With r2SCAN meta-GGA, we obtain for Ac2O2Se in P-3m1 a rms displacement at 298 K (Ac, c) of 0.070 Å, a rms displacement at 298 K (Ac, perpendicular to c) of 0.071 Å, a rms displacement at 298 K (O, c) of 0.085 Å, a rms displacement at 298 K (O, perpendicular to c) of 0.091 Å, a rms displacement at 298 K (Se, c) of 0.079 Å and a rms displacement at 298 K (Se, perpendicular to c) of 0.088 Å.

With r2SCAN meta-GGA, we obtain for ScInIrO6 in #163 a rms displacement at 298 K (O, c) of 0.082 Å and a rms displacement at 298 K (O, perpendicular to c) of 0.075 Å.

With r2SCAN+rVV10, we obtain for C6H12Li2O12S2 in #2 a rms displacement at 298 K (Li, a) of 0.149 Å, a rms displacement at 298 K (Li, b) of 0.144 Å, a rms displacement at 298 K (Li, c) of 0.141 Å, a rms displacement at 298 K (H, a) of 0.192 Å, a rms displacement at 298 K (H, b) of 0.176 Å and a rms displacement at 298 K (H, c) of 0.174 Å.

Calculations on Y2RhSi2 in #12 with r2SCAN meta-GGA yield a rms displacement at 298 K (Si, a) of 0.082 Å, a rms displacement at 298 K (Si, b) of 0.069 Å and a rms displacement at 298 K (Si, c) of 0.074 Å.

Calculations on MgIn4SnSe8 in R3m with r2SCAN+rVV10 yield a rms displacement at 298 K (Mg, c) of 0.138 Å, a rms displacement at 298 K (Mg, perpendicular to c) of 0.123 Å, a rms displacement at 298 K (In, c) of 0.158 Å, a rms displacement at 298 K (In, perpendicular to c) of 0.125 Å, a rms displacement at 298 K (Sn, c) of 0.128 Å and a rms displacement at 298 K (Sn, perpendicular to c) of 0.161 Å.

With r2SCAN+rVV10, we obtain for BaYAgTe2S in #63 a rms displacement at 298 K (S, a) of 0.094 Å, a rms displacement at 298 K (S, b) of 0.108 Å and a rms displacement at 298 K (S, c) of 0.096 Å.

Calculations on BaAgScTe3 in #11 with r2SCAN+rVV10 yield a rms displacement at 298 K (Ag, a) of 0.158 Å, a rms displacement at 298 K (Ag, b) of 0.132 Å, a rms displacement at 298 K (Ag, c) of 0.127 Å, a rms displacement at 298 K (Ba, a) of 0.121 Å, a rms displacement at 298 K (Ba, b) of 0.096 Å and a rms displacement at 298 K (Ba, c) of 0.118 Å.

With r2SCAN meta-GGA, we obtain for ordered TiGe0.25Si1.75 in #24 a rms displacement at 298 K (Si, a) of 0.078 Å, a rms displacement at 298 K (Si, b) of 0.065 Å and a rms displacement at 298 K (Si, c) of 0.071 Å.

Calculations on beta-Li2SnO3 with r2SCAN meta-GGA yield a rms displacement at 298 K (O, a) of 0.082 Å, a rms displacement at 298 K (O, b) of 0.082 Å and a rms displacement at 298 K (O, c) of 0.084 Å.

Calculations on SrGeO3 in #19 with r2SCAN meta-GGA yield a rms displacement at 298 K (Sr, a) of 0.096 Å, a rms displacement at 298 K (Sr, b) of 0.105 Å, a rms displacement at 298 K (Sr, c) of 0.097 Å, a rms displacement at 298 K (Ge, a) of 0.086 Å, a rms displacement at 298 K (Ge, b) of 0.083 Å and a rms displacement at 298 K (Ge, c) of 0.081 Å.

With r2SCAN meta-GGA, we obtain for Li2TeO4 in #91 a rms displacement at 298 K (Li, c) of 0.126 Å, a rms displacement at 298 K (Li, perpendicular to c) of 0.111 Å, a rms displacement at 298 K (Te, c) of 0.065 Å, a rms displacement at 298 K (Te, perpendicular to c) of 0.065 Å, a rms displacement at 298 K (O, c) of 0.087 Å and a rms displacement at 298 K (O, perpendicular to c) of 0.084 Å.

With r2SCAN+rVV10, we obtain for CsPrHgSe3 in #63 a rms displacement at 298 K (Cs, a) of 0.144 Å, a rms displacement at 298 K (Cs, b) of 0.135 Å, a rms displacement at 298 K (Cs, c) of 0.191 Å, a rms displacement at 298 K (Pr, a) of 0.096 Å, a rms displacement at 298 K (Pr, b) of 0.133 Å and a rms displacement at 298 K (Pr, c) of 0.101 Å.

Calculations on BiCrWO6 in #102 with r2SCAN+U yield a rms displacement at 298 K (O, c) of 0.080 Å and a rms displacement at 298 K (O, perpendicular to c) of 0.092 Å.

With r2SCAN+rVV10, we obtain for AgIn3P2Se2 in #115 a rms displacement at 298 K (Ag, c) of 0.211 Å, a rms displacement at 298 K (Ag, perpendicular to c) of 0.222 Å, a rms displacement at 298 K (In, c) of 0.116 Å, a rms displacement at 298 K (In, perpendicular to c) of 0.110 Å, a rms displacement at 298 K (P, c) of 0.108 Å and a rms displacement at 298 K (P, perpendicular to c) of 0.101 Å.

Calculations on Ag2CdSiSe2S2 in #42 with r2SCAN meta-GGA yield a rms displacement at 298 K (S, a) of 0.116 Å, a rms displacement at 298 K (S, b) of 0.145 Å and a rms displacement at 298 K (S, c) of 0.130 Å.

With r2SCAN meta-GGA, we obtain for IrSbP in #14 a rms displacement at 298 K (Ir, a) of 0.050 Å, a rms displacement at 298 K (Ir, b) of 0.050 Å, a rms displacement at 298 K (Ir, c) of 0.050 Å, a rms displacement at 298 K (Sb, a) of 0.058 Å, a rms displacement at 298 K (Sb, b) of 0.056 Å and a rms displacement at 298 K (Sb, c) of 0.058 Å.

With r2SCAN+U, we obtain for La2CoPtO6 in #14 a rms displacement at 298 K (Pt, a) of 0.057 Å, a rms displacement at 298 K (Pt, b) of 0.057 Å, a rms displacement at 298 K (Pt, c) of 0.056 Å, a rms displacement at 298 K (O, a) of 0.085 Å, a rms displacement at 298 K (O, b) of 0.089 Å and a rms displacement at 298 K (O, c) of 0.086 Å.

Calculations on Ba2YCu5S6 in #12 with r2SCAN meta-GGA yield a rms displacement at 298 K (Cu, a) of 0.135 Å, a rms displacement at 298 K (Cu, b) of 0.120 Å, a rms displacement at 298 K (Cu, c) of 0.117 Å, a rms displacement at 298 K (S, a) of 0.096 Å, a rms displacement at 298 K (S, b) of 0.089 Å and a rms displacement at 298 K (S, c) of 0.094 Å.

With r2SCAN+U, we obtain for NiCoF4 in #65 a rms displacement at 298 K (F, a) of 0.112 Å, a rms displacement at 298 K (F, b) of 0.111 Å and a rms displacement at 298 K (F, c) of 0.086 Å.

With r2SCAN meta-GGA, we obtain for Ag2VO2(AsO4) in #2 a rms displacement at 298 K (As, a) of 0.073 Å, a rms displacement at 298 K (As, b) of 0.103 Å, a rms displacement at 298 K (As, c) of 0.090 Å, a rms displacement at 298 K (O, a) of 0.109 Å, a rms displacement at 298 K (O, b) of 0.127 Å and a rms displacement at 298 K (O, c) of 0.121 Å.

Calculations on FeVSbO6 in P42nm with r2SCAN+U yield a rms displacement at 298 K (Fe, c) of 0.058 Å, a rms displacement at 298 K (Fe, perpendicular to c) of 0.065 Å, a rms displacement at 298 K (V, c) of 0.053 Å, a rms displacement at 298 K (V, perpendicular to c) of 0.061 Å, a rms displacement at 298 K (Sb, c) of 0.048 Å and a rms displacement at 298 K (Sb, perpendicular to c) of 0.053 Å.

Calculations on BaFe2OS2 in #59 with r2SCAN meta-GGA yield a rms displacement at 298 K (Ba, a) of 0.085 Å, a rms displacement at 298 K (Ba, b) of 0.105 Å, a rms displacement at 298 K (Ba, c) of 0.110 Å, a rms displacement at 298 K (Fe, a) of 0.095 Å, a rms displacement at 298 K (Fe, b) of 0.102 Å and a rms displacement at 298 K (Fe, c) of 0.109 Å.

Calculations on SrMn2(PO4)2 in R-3 with r2SCAN+U yield a rms displacement at 298 K (O, c) of 0.102 Å and a rms displacement at 298 K (O, perpendicular to c) of 0.093 Å.

Calculations on Sc3ZrN4 in #65 with r2SCAN meta-GGA yield a rms displacement at 298 K (N, a) of 0.060 Å, a rms displacement at 298 K (N, b) of 0.060 Å and a rms displacement at 298 K (N, c) of 0.060 Å.

Calculations on RbC2O2 in #12 with r2SCAN meta-GGA yield a rms displacement at 298 K (O, a) of 0.187 Å, a rms displacement at 298 K (O, b) of 0.139 Å and a rms displacement at 298 K (O, c) of 0.178 Å.

Calculations on La2ScAlS6 in #14 with r2SCAN meta-GGA yield a rms displacement at 298 K (La, a) of 0.104 Å, a rms displacement at 298 K (La, b) of 0.086 Å, a rms displacement at 298 K (La, c) of 0.097 Å, a rms displacement at 298 K (Sc, a) of 0.088 Å, a rms displacement at 298 K (Sc, b) of 0.088 Å and a rms displacement at 298 K (Sc, c) of 0.086 Å.

Calculations on Rb2K2BeAs2 in R-3m with r2SCAN+rVV10 yield a rms displacement at 298 K (As, c) of 0.151 Å and a rms displacement at 298 K (As, perpendicular to c) of 0.173 Å.

Calculations on BaSm2PtO5 in P4/mbm with r2SCAN meta-GGA yield a rms displacement at 298 K (Ba, c) of 0.098 Å, a rms displacement at 298 K (Ba, perpendicular to c) of 0.086 Å, a rms displacement at 298 K (Sm, c) of 0.069 Å, a rms displacement at 298 K (Sm, perpendicular to c) of 0.063 Å, a rms displacement at 298 K (Pt, c) of 0.051 Å and a rms displacement at 298 K (Pt, perpendicular to c) of 0.062 Å.

With r2SCAN meta-GGA, we obtain for CaCdGe in #189 a rms displacement at 298 K (Ca, c) of 0.099 Å, a rms displacement at 298 K (Ca, perpendicular to c) of 0.096 Å, a rms displacement at 298 K (Cd, c) of 0.116 Å, a rms displacement at 298 K (Cd, perpendicular to c) of 0.100 Å, a rms displacement at 298 K (Ge, c) of 0.096 Å and a rms displacement at 298 K (Ge, perpendicular to c) of 0.088 Å.

Calculations on PdSe6Br2 in P-1 with r2SCAN+rVV10 yield a rms displacement at 298 K (Pd, a) of 0.150 Å, a rms displacement at 298 K (Pd, b) of 0.126 Å, a rms displacement at 298 K (Pd, c) of 0.126 Å, a rms displacement at 298 K (Se, a) of 0.172 Å, a rms displacement at 298 K (Se, b) of 0.138 Å and a rms displacement at 298 K (Se, c) of 0.133 Å.

With r2SCAN meta-GGA, we obtain for CaTeO3 in #4 a rms displacement at 298 K (O, a) of 0.147 Å, a rms displacement at 298 K (O, b) of 0.119 Å and a rms displacement at 298 K (O, c) of 0.120 Å.

Calculations on Na2Mo2O7 in #64 with r2SCAN meta-GGA yield a rms displacement at 298 K (O, a) of 0.111 Å, a rms displacement at 298 K (O, b) of 0.119 Å and a rms displacement at 298 K (O, c) of 0.126 Å.